substitutional Ti on the Si sublattice at the (211) twin boundary in C11b WSi2, replacing the least crowded silicon atom, one solute atom for every 0.85 nm² | r²SCAN (remark: not checked against measurements) | energy change on moving the solute from a substitutional site in bulk WSi2 to the segregation site: -2.45 eV